Simulation summary

| Formula | Space group | Case | Method | Remark | Result |
|---|---|---|---|---|---|
| 4H-silicon carbide | P6₃mc, no. 186 | Fᵢ–Fᵢ pair, 4H polytype, charge -1, spin 1/2, about Cs symmetry, nucleus: F with 1 Si at 1.70 Å, part of the defect, 2.21 Å from the atom with the most spin, mean of 2 alike | HSE06 | this charge is never the stable one | atomic spin population (Voronoi partitioning) 0.044 electrons; PAW-sphere s spin population of the atom 0.003 electrons; p-orbital spin population in the atom's PAW sphere 0.029 electrons |
| diamond cubic silicon | - | point defect Osᵢ, charge 0, spin 1, about Td symmetry, nucleus: Si with 4 Si at 2.36 Å, 6.08 Å from the atom with the most spin, mean of 24 alike | r2SCAN on HSE06 geometries | - | atomic spin population (Voronoi partitioning) 0.005 electrons |